Simulation summary

ThCr2Si2-type BaPd$_2$As$_2$, pressure: 4.5 GPa | DFT (LDA) | volume 19.2 Å³ per atom
PtAgF$_6$ (space group R$\bar{3}$), pressure: 12 GPa | DFT-PBEsol | volume 11.4 Å³ per atom